dissociation of adsorbed CuI into Cu and I on the Al-terminated (001) surface of θ-CuAl2 at a precoverage of 15.7 Al adatoms per nm², 1.46 nm² cell | optB88-vdW//rev-vdW-DF2 (remark: this method puts whole depositions too far uphill; the surface itself rearranges; it may split as it lands; an adsorbed state may be short-lived) | reaction energy relative to isolated adsorbed species, without coadsorbate interactions -0.17 eV
saddle point for the gas-phase HfI4 + PH3 → Hf(PH2)I3 + HI protonolysis reaction, singlet path | ωB97X-D3(BJ) | magnitude of the imaginary vibrational frequency 501 1/cm | r_I–P (extra reactant–reactant bond) 3.21 angstrom | Mayer bond index of the additional I–P bond joining the two reactants 0.13 | overall charge on the first reactant's atoms by Hirshfeld (stockholder) partitioning 0.05 e
reactant complex of the gas-phase reaction Hf(MeCp)2(CH3)2 + SiF(OH)(OSiH3)2 → Hf(OSiF(OSiH3)2)(MeCp)2(CH3) + CH4, singlet; second reactant: a molecular model of a silanol beside a fluoride; surface modeled: silica | ωB97M-V//ωB97X-D3(BJ) (remark: not checked against measurements) | H − H(separated reactants) at 298 K -29.9 kJ mol⁻¹
interstitial Cl in amorphous InGaZnO4 of low density (5.53 g/cm³), at a site where it rests at charge -1 as a chloride ion, with Cl bonded to Zn at 2.23 Å, Zn at 2.44 Å, Fermi level at the conduction band minimum, against ½Cl2 | DD-PBE0 (remark: a learned potential made the glass; not checked against measurements; one site in one model) | formation energy at charge -1 -1.93 eV
AlN, carbon–oxygen defect pair (C_N–O_N), charge -1, spin 1/2, about Cs symmetry, nucleus: N with 4 Al at 1.87 to 1.90 Å, 1.9 Å from the atom with the most spin, mean of 2 alike | DD-PBE0 on HSE06 geometries (remark: this charge is never the stable one; the sign means little, as η is near 1) | e²Qq/h (¹⁴N) -0.16 MHz
monoclinic ZrO2, magnesium–nitrogen defect pair (Mg_Zr–N_O), charge +2, spin 1/2, on the O site with 3 Zr at a mean 2.09 Å, about C1 symmetry, nucleus: Zr with 7 O at 2.05 to 2.29 Å, 3.09 Å from the atom with the most spin | DD-PBE0 on HSE06 geometries | ⁹¹Zr quadrupole coupling constant CQ 16.6 MHz | local spin population from Voronoi analysis 0.012 electrons
HF2⁻-induced rupture of the Si–Si bond in the model SiGe cluster SiF3-Si(SiH3)(GeH3)2 in water, 3 further explicit waters, etchant at 1 mol/L, associative path | r2SCAN-D4/SMD//B3LYP-D4 (remark: this method missed its lab check; the vibrations don't confirm a saddle) | free energy of the third TS referenced to infinitely separated reactants (Si–Si breaks) at 25 °C 10.2 kJ mol⁻¹
amorphous In-Ga oxide (In:Ga = 1:5), O atom (bonded to 3 Ga; 2.93 Å from the defect) at an O vacancy holding two H (charge +2; as one H on metal and a hydroxyl; the missing O was bonded to 1 In and 2 Ga; nearest metals Ga at 1.8 Å, Ga at 1.9 Å, In at 2.5 Å, Ga at 3.2 Å and Ga at 3.6 Å) | r²SCAN (remark: not checked against measurements; a learned potential made the glass; without the cell's charged background, about 0.2 eV higher per unit of positive charge; with the core hole its sign may differ) | initial-state contribution to the O 1s binding energy shift from the average over O atoms in the defect-free film 0.77 eV | ΔEB(O 1s, initial state) with respect to the same site in the defect-free cell 0.49 eV